PBEsol predicts that La2IrTe (R-3m) has a V/N of 29.1 Å³/atom. PBEsol gives CaGa3Al (I4mm) (at 8 GPa) a V/N of 17.9 Å³/atom. HSE06 gives HgCdZn₂S₃Se (#6) a calculated energy gap of 1.53 eV. PET-MAD-S 1.6 (machine-learned potential) gives La2CN2O2 (P-3m1) a V/N of 16.6 Å³/atom. PBEsol gives Ba₄N₂HBr (#166) (+1.5% (0001) biaxial strain, out-of-plane dimension fixed) a lowest q = 0 optical phonon frequency ν_opt (minus sign if imaginary) of 20.36 cm⁻¹. vdW-DF2 predicts that TiZn2Ga (P4/mmm) (on the lattice of VZn2Ga) (remark: without LO-TO splitting) has a highest optical phonon frequency at Γ of 257 cm⁻¹. PET-MAD-S 1.6 (machine-learned potential) predicts that NbIr3 (Pm-3m) (remark: without LO-TO splitting) has a highest optical phonon frequency at Γ of 174 cm⁻¹. M08-SO predicts that SrAg2S2 (P-3m1) has a calculated energy gap of 3.72 eV. HSE06+D3(BJ) predicts that Ga₂In₂STe₃ (#6) has a hole effective mass mh* harmonically averaged over directions of 0.280 m_e, a VRH shear modulus G of 18.79 GPa, a Hill-averaged Young's modulus of 46.42 GPa, a frequency of the highest optical mode at Γ in the computed cell of 286.7 cm⁻¹ and a Poisson's ratio (Voigt–Reuss–Hill average) of 0.235. r²SCAN+D4 gives Cu₂SiO₄ (#122) (-0.8% isotropic strain within the (001) plane) an electronic density of states near the Fermi level (within about 0.4 eV) of 0.368 states/eV per atom, a spin polarization around the Fermi energy of -82.89 %, a largest on-site spin moment of 0.694 μB, a strain energy Es of 0.250 meV per atom and a mean in-plane normal stress in the tension-positive convention of -0.522 GPa. r²SCAN predicts that rubidium lanthanum fluoride (Rb₃LaF₆) (#12) has a lowest q = 0 optical phonon frequency ν_opt (minus sign if imaginary) of -45.54 cm⁻¹, a mean high-frequency relative permittivity of 1.996 and an isotropically averaged refractive index n(λ → ∞) of 1.413. r²SCAN gives CdMg3S3Se (R3m) a static dielectric constant ε0 of 7.0.